ωB97M-V/SMD//B3LYP-D4 gives aqueous hydrolysis of the silicon–nitrogen bond by H2O in silicon nitride modeled as the Si(NHSiH$_{3}$)F$_{2}$-NHSiH$_{3}$ cluster (3 further explicit waters, in pure water, associative path) (remark: this method missed its lab check) a product-complex free energy at 25 °C, referenced to the free reactants of -25.1 kJ mol⁻¹.
PBEsol predicts that Rh_4/α-MoO$_{3}$(010) (clean surface) (lowest form found, unreacted with the surface) (remark: the same calculation in r2SCAN+rVV10 missed its lab check; an atom lies within the surface) has a cluster binding energy per atom vs. separated adatoms on the surface (positive = bound) of 0.52 eV, an energy per atom above the bulk-metal reference of 1.92 eV, a cluster binding energy per atom with respect to atoms in vacuum (> 0 if bound) of 4.75 eV and a fragmentation energy into adsorbed clusters of 2 and 2 atoms of 0.78 eV.
optB88-vdW//r2SCAN+rVV10 predicts that the reaction MoCl5 → MoCl4* + Cl* at a full inhibitor layer of 3-hexyne (bound by hexyne → C6H9* + ½ H2; 3.2 per nm²) on clean (0001) surface of ruthenium (1.57 nm² cell) (remark: not checked against measurements; a product has no bond to the surface, and might desorb) has a ΔE$_{rxn}$ (separated reactants → adsorbed products) of -1.58 eV.
ωB97M(2)//PBE0-D3(BJ) gives the gas-phase reaction Sr(C5Me5)2 + NH3 → Sr(C5Me5)(NH2) + C5Me5H (remark: not checked against measurements) a heat of reaction at 298 K (ΔH, negative if exothermic) of 133.6 kJ mol⁻¹.
r2SCAN-D4//ωB97X-D3(BJ) predicts that the gas-phase ion-pair formation e⁻ + Ru(allyl)Br(CO) → Ru(allyl)Br⁻ + CO⁺ + e⁻ (remark: not checked against measurements) has an E$_{th}$ (thermochemical, 0 K) of 14.53 eV.
HSE06 predicts that the in-layer N interstitial defect in free-standing ML 2H-MoSe$_{2}$ (remark: the same atoms are lower as another defect; such sites, shapes and spins missed their lab check) has a net magnetic moment from spin at q = +1 of 0.0 μB, a distance from N to the nearest Mo atom, charge state q = +1 of 2.03 Å, a Bader net charge on nitrogen in charge state +1 of -0.99 e, a net magnetic moment from spin at q = 0 of 1 μB, a distance from N to the nearest Mo atom, charge state q = 0 of 2.00 Å and a Bader net charge on nitrogen in charge state 0 of -1.07 e.
r2SCAN gives S on Si's site in 4H-SiC (space group P63mc) (in its lowest form at each charge) (remark: the same atoms are lower as another defect; not checked against measurements) a lowest eigenvalue of the elastic dipole tensor in charge state +1, with the Fermi level at the VBM (positive for lattice expansion) of -5.3 eV, an elastic dipole tensor, middle principal component, q = +1, E$_{F}$ at VBM, positive if the defect expands the lattice of 0.8 eV and a highest principal component of the elastic dipole tensor, P$_{max}$ (charge state +1, Fermi level at the valence band maximum, positive for expansion of the host) of 12.9 eV.
ωB97M-V//ωB97X-D3(BJ) gives gaseous MnI(CO)4 (name: tetracarbonyliodomanganese) (remark: not checked against measurements; probably a little low, as the bonds to iodine come out too short) a vertical first electron affinity of 2.01 eV and an anion vertical detachment energy of 2.55 eV.
DD-PBE0 on HSE06 geometries predicts that C at the O position in monoclinic hafnium oxide (charge +1, spin 1/2, on the O site with 3 Hf at a mean 2.08 Å, about C1 symmetry, nucleus: Hf with 7 O at 2.04 to 2.24 Å, 3.14 Å from the atom with the most spin) has an atomic spin population (Voronoi partitioning) of 0.010 electrons.
LAK on r2SCAN geometries gives an O atom (bonded to 3 In and 1 Zn; 2.98 Å from the defect) at an O vacancy holding two H (charge +2; as one H on metal and a hydroxyl; the missing O was bonded to 1 In, 1 Ga and 2 Zn; nearest metals In at 1.8 Å, Zn at 2.0 Å, Zn at 2.2 Å, Ga at 2.4 Å and Zn at 3.6 Å) in amorphous In-Ga-Zn oxide (In:Ga:Zn = 2:1:1) (remark: such values missed their lab check; a learned potential made the glass) a NQCC C_Q for ¹⁷O of -2.09 MHz.
PBE0-D3(BJ)//ωB97X-D3(BJ) gives the gas-phase ion-pair formation e⁻ + SiMeI → SiMe⁺ + I⁻ + e⁻ (remark: not checked against measurements) an E$_{th}$ (thermochemical, 0 K) of 7.24 eV.
rev-vdW-DF2 gives an adlayer of atomic N on N/Ti-terminated TiN(100) (1.07 nm² cell) (remark: not checked against measurements) a ΔE$_{f}$ per adsorbate at 0.9 nm^-2 vs. N$_{2}$(g), mean of 1.00 eV.